Computed values

Calculations on an isolated slab with 6 metal-atom layers built from bulk P21/c ZrO2 in the (-111) orientation (with 2 H2O taken up on each face, doped with 1 Ti for Zr per 44 Å² cell, dopants in the middle layers) with r2SCAN+rVV10 (remark: not checked against measurements) yield an E_sol vs. TiO2 (rutile, consumed) and ZrO2 (monoclinic, released) of 0.391 eV per Ti. With LDA on r2SCAN+rVV10 geometries, we obtain for a free-standing (010) film of 6 cation layers cut from polar orthorhombic (Pca21) HfO2 (polar axis c, 2×1 cell, bare, doped with 1 Ti for Hf per 53 Å² cell, dopants in the second cation layer at the face with the higher vacuum level before doping) (remark: not checked against measurements) an E_sol vs. TiO2 (rutile, consumed) and HfO2 (monoclinic, released) of -0.277 eV per Ti and a Δ(ΔE_vac) on doping (higher minus lower vacuum-level face of the undoped film) of -0.13 eV.